Computed values

* [Ta(C4H2O4)(OH)3(H2O)] species in an aqueous medium, octahedral, singlet, ligand bound by 2 carboxyl O; ligand, in any protonation state: maleate: ωB97M-V/SMD//B3LYP-D4 with no outer waters IAO charge on Ta 2.00 e, intrinsic atomic orbital charge on the maleate ligand -1.17 e, IAO group charge averaged over the hydroxide ligands -0.34 e, IAO-derived charge of the aquo ligand 0.19 e, most positive H atomic charge (IAO) 0.446 e
* monoanion [Ta(C2H3O2)(OH)5]⁻ in water solution, octahedral, singlet, ligand bound by 1 carboxyl O; ligand, in any protonation state: acetate: ωB97M-V/SMD//B3LYP-D4 with no outer waters IAO charge on Ta 1.98 e, intrinsic atomic orbital charge on the acetate ligand -0.63 e, IAO group charge averaged over the hydroxide ligands -0.47 e, most positive H atomic charge (IAO) 0.407 e
* aqueous [Ta(NCS)(OH)4(H2O)], distorted octahedral, singlet, ligand bound by 1 N; ligand, in any protonation state: thiocyanate: ωB97M-V/SMD//B3LYP-D4 with no outer waters IAO charge on Ta 1.96 e, Σq_IAO over the NCS ligand -0.65 e, IAO group charge averaged over the hydroxide ligands -0.37 e, IAO-derived charge of the aquo ligand 0.19 e, most positive H atomic charge (IAO) 0.443 e
* [Ta(C4H5NO4)(OH)3] species in an aqueous medium, distorted octahedral, singlet, ligand bound by 1 amine N and 2 carboxyl O; ligand, in any protonation state: iminodiacetate: ωB97M-V/SMD//B3LYP-D4 with no outer waters IAO charge on Ta 1.99 e, intrinsic atomic orbital charge on the iminodiacetate ligand -0.99 e, IAO group charge averaged over the hydroxide ligands -0.33 e, most positive H atomic charge (IAO) 0.430 e
* [Ta(C6H6O7)(OH)3(H2O)] species in an aqueous medium, distorted octahedral, singlet, ligand bound by 1 alcohol O and 1 carboxyl O, protonated at carboxyl O ×2; ligand, in any protonation state: citrate: ωB97M-V/SMD//B3LYP-D4 with no outer waters IAO charge on Ta 2.00 e, intrinsic atomic orbital charge on the citrate ligand -1.08 e, IAO group charge averaged over the hydroxide ligands -0.35 e, IAO-derived charge of the aquo ligand 0.13 e, most positive H atomic charge (IAO) 0.437 e
* aqueous [Ta(C2H6O7P2)(OH)3(H2O)], octahedral, singlet, ligand bound by 2 phosphoryl O, protonated at alcohol O and phosphoryl O ×2; ligand, in any protonation state: 1-hydroxyethane-1,1-diphosphonate: ωB97M-V/SMD//B3LYP-D4 with no outer waters IAO charge on Ta 2.00 e, intrinsic atomic orbital charge on the 1-hydroxyethane-1,1-diphosphonate ligand -1.14 e, IAO group charge averaged over the hydroxide ligands -0.33 e, IAO-derived charge of the aquo ligand 0.14 e, most positive H atomic charge (IAO) 0.440 e
* monoanion [TaOF3(OH)(H2O)]⁻ in water solution, distorted octahedral, singlet: ωB97M-V/SMD//B3LYP-D4 with no outer waters IAO charge on Ta 2.00 e, ⟨q_IAO⟩ of the F ligands -0.60 e, IAO fragment charge of the hydroxido ligand -0.48 e, IAO-derived charge of the aquo ligand 0.12 e, IAO charge on the oxo ligand -0.84 e, most positive H atomic charge (IAO) 0.432 e
* monoanion [TaCl6]⁻ in water solution, octahedral, singlet: ωB97M-V/SMD//B3LYP-D4 with no outer waters IAO charge on Ta 1.31 e, ⟨q_IAO⟩ of the Cl ligands -0.39 e
* aqueous [Ta(C2H3O2)(OH)4(H2O)], octahedral, singlet, ligand bound by 1 carboxyl O; ligand, in any protonation state: acetate: ωB97M-V/SMD//B3LYP-D4 with no outer waters IAO charge on Ta 1.99 e, intrinsic atomic orbital charge on the acetate ligand -0.54 e, IAO group charge averaged over the hydroxide ligands -0.39 e, IAO-derived charge of the aquo ligand 0.09 e, most positive H atomic charge (IAO) 0.430 e